| crystal | symmetry | expt. | theory | bulk modulus [GPa] |
|---|---|---|---|---|
| monoclinic BaMg2Si2O7 | C2/c | - | r²SCAN | 69 |
| cubic PrAcAl2O6 | Fm-3m | - | r²SCAN | 209 |
| trigonal CsCu3O2 | P-3m1 | - | r²SCAN | 21 |
| monoclinic HgAl4O7 | C2/c | - | r²SCAN | 136 |
| rock-salt yttrium monosulfide | - | bulk modulus 93 GPa | r2SCAN+rVV10 | 103 |
| orthorhombic YCoSi | Pnma | - | r²SCAN | 98 |
| monoclinic CuAg17Zn12Al6 | Pm | - | GGA-PBEsol | 113 |
| Mg12Hf11CrB47C | Cm | - | GGA-PBEsol | 190 |